| crystal | space group | system | theory | remark | result |
|---|---|---|---|---|---|
| MoWCoNi intermetallic | P4/nmm | 1/1 superlattice | r2SCAN | doubtful | orbital moment of the most magnetic element 0.061 μB |
| Mg2Cd2CoCu3 intermetallic | P4mm | 1/1 superlattice | r2SCAN | - | orbital moment of the most magnetic element 0.083 μB; Poisson's ratio (Hill average) 0.316; longitudinal speed of sound in a polycrystal 4.337 km/s; transverse speed of sound in a polycrystal 2.251 km/s; elastic Debye temperature 302.0 K |
| Mn2Co2SiGe | P-6m2 | 1/1 superlattice | r2SCAN | doubtful | orbital moment of the most magnetic element 0.005 μB |
| TaFe2Ni2Zn intermetallic | P-4m2 | 2/2 superlattice | r2SCAN | doubtful | orbital moment of the most magnetic element 0.056 μB |
| Li2MnCl4 | Cmmm | - | PBEsol | - | orbital moment of the most magnetic element 0.003 μB; Poisson's ratio (Hill average) 0.248; longitudinal speed of sound in a polycrystal 4.232 km/s; transverse speed of sound in a polycrystal 2.449 km/s; elastic Debye temperature 302.9 K |